Computed values

| Compound | Symmetry | Case | Method | Remark | Result |
|---|---|---|---|---|---|
| ordered Sn0.125Ge0.25Si0.625 | P-42m, tetragonal | Bi atom occupying a Sn lattice site (BiSn), 1 of 4 replaced | HSE06 hybrid DFT | doubtful | net spin moment of the cell 0.000 μB; largest spin moment on one atom 0.000 μB |
| ordered MgAl0.5Ga1.5O4 | Cm, monoclinic | - | GGA-PBEsol | - | static dielectric constant 10.2 |
| AlPdIrZr | F-43m, cubic | (110) surface, 6.7 Å thick | PBEsol+DMFT | - | largest lasting moment of a d shell in the paramagnet 0.020 μB; largest instantaneous moment of a d shell 0.782 μB; mass enhancement of the quasiparticles 1.006 |
| Nb3Te | Pm-3n, cubic | B atom occupying a Te lattice site (BTe), 1 of 8 replaced | r²SCAN+SOC | - | density of states within about 0.4 eV of the Fermi level 0.463 states/eV per atom |
| Rb2CdPb | Cmcm | In substituting for Pb, 1 in 8 | HSE06 hybrid DFT | doubtful: the result may have an error that comes from the set-up or the analysis | largest spin moment on one atom 0.157 μB |
| Zn4RuSc2 | P4/nmm, tetragonal | (100) surface, 6.7 Å thick | r2SCAN meta-GGA | - | surface energy 1.53 J/m2 |
| fluorite-type Sn2Pt | - | Fe atom occupying a Sn lattice site (FeSn), 1 of 16 replaced | GGA-PBEsol | doubtful | substitution energy 1.28 eV |
| ordered LaCd0.5Zn0.5AsO | P-4m2, tetragonal | neutral As-on-Zn antisite (AsZn), 32 atoms per supercell | r2SCAN meta-GGA | - | largest shift of a host atom 0.204 Å |
| Pd4RhY5 | P4/mmm, tetragonal | (101) surface, 13.5 Å thick | HSE06 hybrid DFT | - | density of states within about 0.2 eV of the Fermi level 0.436 states/eV per atom |
| Pd3Fe | I4/mmm, tetragonal | (100) surface, 3.8 Å thick | BLYP | doubtful: it includes the strain energy of another functional's geometry | surface energy 1.07 J/m2 |
| Ta3Nb13 | Amm2 | W substituting for Ta (next to 6 Nb and 2 Ta), 1 in 6 | HSE06 hybrid DFT | - | substitution energy -0.14 eV |
| V3PO7 | R3m, rhombohedral | (11-20) surface, 4.0 Å thick | HSE06 hybrid DFT | - | electron affinity 3.23 eV |
| ZrS2Br2 | - | sheet | DFT-LDA | - | electron affinity 4.88 eV |
| In6Se3S2 | C2/m, monoclinic | neutral interstitial S (S_i), 33 atoms per supercell | GGA-PBEsol | - | density of states within about 0.4 eV of the Fermi level 0.289 states/eV per atom |
| InNaFr2Br6 | Fm-3m, cubic | neutral interstitial In (In_i), 30-atom cell, chemical potentials of the pure elements | PET-MAD-S 1.6 (machine-learned potential) | - | formation energy 2.46 eV |
| Rh4ScLa2Ge3 | C222, orthorhombic | Zn atom occupying a Ge lattice site (ZnGe) (5-fold site), 1 of 9 replaced | r2SCAN meta-GGA | - | lattice constant a 5.953 Å; lattice constant b 5.956 Å; lattice constant c 10.80 Å; mean distance from the doped site to its 5 nearest neighbours 2.541 Å; change in volume per atom 0.253 % |